otherwise H-covered 4H-SiC(0001), reaction H(g) + SiH3* → SiH2* + H2(g) (abstraction by a radical) at a surface Si atom, a neighbouring Si bears H, 0.98 nm² cell by RPBE//r2SCAN+rVV10 (remark: not checked against measurements) -> adsorption energy before reaction (negative if bound) 0.00 eV, reaction energy (from the separated reactants to the separated products) -0.96 eV, reaction energy (from the separated reactants to the adsorbed products, before desorption) -0.95 eV, desorption energy of the gaseous product -0.01 eV
subsurface interstitial Cl under the Ta(110) surface, 1.6 Cl atoms/nm², most stable site 2.15 to 4.3 Å deep by rev-vdW-DF2 -> height of Cl above the clean surface's top atoms -3.34 Å, distance from Cl to the nearest Ta 2.25 Å, Bader charge of Cl -1.21 e